compound  symmetry  case  theory  remark  work function [eV]
Mg<sub>3</sub>Zn<sub>2</sub>Sn intermetallic  P4/mmm, no. 123  (110) slab, film 7.0 angstroms in thickness  r2SCAN+SOC  -  4.00
MnPt2Al4  R-3m  (0001) surface, 13.5 Å film  DFT-LDA  -  4.62
Sc<sub>5</sub>SiS<sub>4</sub>  I4/m, no. 87  (110) slab, film 11.6 angstroms in thickness  HSE12s  -  2.50
La<sub>6</sub>AgIn<sub>5</sub> intermetallic  Cmmm, no. 65  (100) slab, film 8.2 angstroms in thickness  optPBE-vdW  -  3.51
FeIr<sub>2</sub>Pt intermetallic  I-4m2, no. 119  (100) slab, film 5.7 angstroms in thickness  DFT (r2SCAN)  -  5.23
Ru<sub>3</sub>RhAl<sub>4</sub> intermetallic  I4/mmm, no. 139  (100) slab, film 8.4 angstroms in thickness  r2SCAN+D3(BJ)  -  4.76
Ir<sub>2</sub>Pt intermetallic  P-3m1, no. 164  (0001) slab, film 13.4 angstroms in thickness  r2SCAN+SOC  -  5.64
scandium bismuth selenide (Sc<sub>5</sub>Bi<sub>4</sub>Se)  -  slab model of the (001) surface, ~15 Å thick, indexed on the ordered crystal's axes, outermost Bi replaced by As  DFT-LDA  -  3.64
MnCu4In  P63mc  (10-10) surface, 8.4 Å film  hybrid DFT (HSE06)  -  4.32
CoPt<sub>2</sub> intermetallic  P-62m, no. 189  (10-10) slab, film 18.9 angstroms in thickness  HISS  doubtful  5.05
Ni<sub>3</sub>Cu<sub>7</sub> intermetallic  C2/m, no. 12  (010) slab, film 5.3 angstroms in thickness  DFT-LDA  -  5.19
molybdenum nitride (Mo<sub>3</sub>N<sub>2</sub>)  R-3c, no. 167  (10-11) slab, film 4.2 angstroms in thickness  r2SCAN+SOC  -  3.76
InGeTe<sub>3</sub>  -  substitutional phosphorus impurity at the tellurium site (P<sub>Te</sub>) in a sheet, 16.7% P substitution  rSCAN  doubtful  5.56
Sc<sub>4</sub>PS<sub>4</sub>  I4/m, no. 87  (110) slab, film 5.8 angstroms in thickness  HSEsol  -  3.59
CoPdNi intermetallic  C2/m, no. 12  (100) slab, film 15.9 angstroms in thickness  r2SCAN+rVV10  -  4.67
In<sub>4</sub>SbTe<sub>3</sub>  I4/mmm, no. 139  (100) slab, film 12.3 angstroms in thickness  hybrid DFT (HSE06)  -  4.50
Ti<sub>2</sub>WCu<sub>4</sub>Al intermetallic  P2<sub>1</sub>/m, no. 11  (010) slab, film 5.0 angstroms in thickness  AM05  -  3.43
FeSi2  -  (110) film, about 8 Å thick, with Mn for the outermost Fe  DFT (PBEsol)  doubtful  4.43
Nb<sub>2</sub>VAu intermetallic  P4/mmm, no. 123  (110) slab, film 9.1 angstroms in thickness  hybrid DFT (HSE06)  -  4.27
MnPd<sub>8</sub> intermetallic  I4/mmm, no. 139  (110) slab, film 11.6 angstroms in thickness  WC  -  5.07
indium(III) antimonide  -  slab model of the (110) surface, t ≈ 8 Å, outermost Sb atoms replaced with As  DFT (r2SCAN)  -  4.89
CaGe2As2  R-3m  sheet, 3 layers  MS-PBEl  doubtful  3.78
NbV6Mo2  -  (001) film, about 9 Å thick (on the ordered crystal's own axes)  vdW-DF-cx  -  3.25
Ca6ZnAl  I4/mmm  (100) surface, 7.9 Å film  DFT (r2SCAN)  -  2.98